First-principles data

Co5Se8 [F-43m], (001) surface, 4.8 Å film
functional: PBEsol
electron work function: 4.9 eV

Ti$_{3}$GaAl$_{2}$, film, in (100) orientation,, about 8 Å thick ({112} on the underlying tetragonal axes), with In for the outermost Al
functional: PBEsol
electron work function: 4.2 eV

La2Sb [I4/mmm], (100) surface, 6.9 Å film
functional: PBEsol
electron work function: 2.8 eV

LaPd$_{2}$GaGe (100) [P4/nmm], 8.6 Å film
functional: rMS-RPBEl
electron work function: 3.7 eV

Pt4NiCu5 [C2/m], (100) surface, 13.0 Å film
functional: optPBE-vdW
electron work function: 5.1 eV

BaAu3Si [R3m], (11-20) surface, 13.5 Å film
functional: HSE06
remark: doubtful: the cells may differ in a second way, such as a distortion that only some of them made, so their differences needn't come from the stated change
electron work function: 3.7 eV

La$_{2}$PtAs (110) [Cmcm], 8.1 Å film
functional: r2SCAN
electron work function: 2.3 eV

Mn$_{3}$Pt (111) [Pm$\bar{3}$m], 4.1 Å film
functional: r2SCAN
remark: doubtful
electron work function: 4.8 eV

TiRh2, (010) film, about 8 Å thick, with Co for the outermost Rh
functional: PBEsol
electron work function: 4.1 eV

TaMoS$_{3}$Se [Pmc2$_{1}$], free-standing 2D crystal, 2 layers
functional: HSE06+D3(BJ)
remark: doubtful
electron work function: 6.2 eV

Mn$_{2}$FeB$_{2}$ (101) [P4/mbm], 9.0 Å film
functional: HSE06
remark: doubtful
electron work function: 4.2 eV

CaPtGa$_{2}$, film, in (010) orientation,, about 10 Å thick, with Sr for the outermost Ca
functional: PBEsol+SOC
electron work function: 2.4 eV

TiMo$_{4}$ (10$\bar{1}$1) [R$\bar{3}$m], 11.0 Å film
functional: MGGAC
electron work function: 3.6 eV

SrPd$_{5}$Bi$_{2}$ (001) [Immm], 5.7 Å film
functional: optB86b-vdW
electron work function: 4.3 eV

Zr$_{4}$SnSe$_{10}$, Sc-for-Zr substitution (ScZr) (site 1 of 2) in a sheet, 12.5% Sc
functional: HSE06
remark: doubtful: the k-mesh, or the interpolation on it, may be too coarse
electron work function: 6.3 eV

SrCuO$_{2}$, film, in (100) orientation,, about 9 Å thick
functional: PBEsol
electron work function: 2.6 eV

VMo (101) [P4/nmm], 10.9 Å film
functional: HSE06
electron work function: 4.2 eV

BaIrRh$_{2}$In$_{4}$ (10$\bar{1}$0) [R$\bar{3}$m], 3.9 Å film
functional: LDA
electron work function: 3.8 eV

Ti3IrO [Cmcm], (110) surface, 8.6 Å film
functional: r2SCAN
remark: doubtful: the cells may differ in a second way, such as a distortion that only some of them made, so their differences needn't come from the stated change
electron work function: 3.1 eV

Ag$_{8}$Ge, film, in (100) orientation,, about 9 Å thick, with Li for the outermost Ag
functional: HSE06
electron work function: 3.0 eV

Hf$_{5}$Ru$_{4}$Co (101) [P4/mmm], 12.5 Å film
functional: r2SCAN+rVV10
electron work function: 3.7 eV

BaNiGe (001) [Cmce], 11.6 Å film
functional: r2SCAN+rVV10
electron work function: 4.0 eV

Zr$_{4}$TiIn$_{3}$ (100) [I4/mmm], 8.7 Å film
functional: r2SCAN
electron work function: 3.8 eV

MgHfZn, film, in (100) orientation,, about 8 Å thick, with Cd for the outermost Mg
functional: PBEsol
electron work function: 3.8 eV

ZrPt$_{5}$Zn$_{4}$ (110) [P4/mmm], 6.1 Å film
functional: LDA
electron work function: 4.6 eV

TaNbNi (010) [Fddd], 4.2 Å film
functional: PBEsol
electron work function: 4.1 eV

MnFeB2 [Amm2], (010) surface, 8.7 Å film
functional: r2SCAN
electron work function: 4.3 eV

Ti$_{2}$ZnSn (100) [I4/mmm], 8.0 Å film
functional: r2SCAN
electron work function: 4.1 eV

TaAu$_{5}$ (010) [Amm2], 5.6 Å film
functional: PBEsol
remark: doubtful: the cells may differ in a second way, such as a distortion that only some of them made, so their differences needn't come from the stated change
electron work function: 5.1 eV

Ag$_{4}$Zn$_{5}$, film, in (100) orientation,, about 8 Å thick ({110} on the underlying cubic axes), with Au for the outermost Ag
functional: PBEsol
electron work function: 4.4 eV

Fe5PtPdNi3 [P4mm], (110) surface, 5.5 Å film
functional: r2SCAN
electron work function: 4.7 eV

Ca$_{2}$RuSi$_{2}$ (010) [C2/m], 8.5 Å film
functional: HSE06
electron work function: 3.3 eV